At the PBEsol on HSE06 geometries level, the complex formed by Mg replacing Si and vanadium replacing Si in 4H-SiC in P63mc (4H polytype, charge 0, spin 1/2, on the hexagonal site of Si and the quasi-cubic site of Si, about C1 symmetry, nucleus: Mg with 4 C at 2.06 to 2.16 Å, part of the defect, 2.16 Å from the atom with the most spin) shows a ²⁵Mg quadrupolar coupling constant CQ of -10.9 MHz and a Voronoi atomic spin population ρ of 0.046 electrons.